r2SCAN meta-GGA predicts that Ti2Sb2TeSe [Imm2, no. 44] (under an applied pressure of 0.5 GPa) has a maximum first-shell bond length around tellurium of 2.977 angstrom and a ΔV/V of -0.630 %. HSE06 hybrid DFT gives AgLaCaS2Se [Cmcm, no. 63] a density ρ of 4.707 g/cm³, a mean nearest-neighbor separation of 2.666 angstrom, an a-axis lattice constant of 4.073 angstrom, a cell parameter along the b axis of 13.34 angstrom, a cell length c of 11.17 angstrom and an average of the 8 shortest interatomic distances from the Ca site of 3.133 angstrom. DFT (PBEsol) predicts that Fe2CrTe4 [C2/m, no. 12] has an average of the 9 shortest interatomic distances from the Fe site of 2.835 angstrom. OFR2 gives AlPt6Cr [P4/mmm, no. 123] (in the unit cell of CrPt6In) a net magnetization of 0.3 μB/atom. r2SCAN-L gives CdMg4S2Se3 [I-4m2] (remark: doubtful) a directionally averaged hole effective mass (harmonic mean) of 0.753 m0. r2SCAN+rVV10 predicts that VW3Se3Te5 [P3m1, no. 156] has a ΔE_f of -0.3 eV per atom. MACE-MPA-0 (machine-learned potential) predicts that Sr4SO3 [P-43m] has a mean atomic volume of 25 A^3/atom. r2SCAN+rVV10 predicts that Pt2NiAg3 [C2/m] has a mean atomic volume of 15 A^3/atom. mBJ predicts that AgAlTe2 [I-42d] (+1.5% biaxial strain in the (100) plane) has an electron effective mass of 0.18 m0. MACE-MPA-0 (machine-learned potential) gives TiGeSe4O12 [P-1] a mean atomic volume of 16 A^3/atom. CAM-B3LYP gives C16H28AgN2O2 [C2/c, no. 15] (remark: doubtful: the cells may be in different spin or electronic states, so their differences needn't come from the stated change) a calculated bandgap energy of 1.8 eV. DFT (PBEsol) gives CoAgCu3 [R3m] (-1% biaxial strain in the (0001) plane) a net magnetization of 0.3 μB/atom.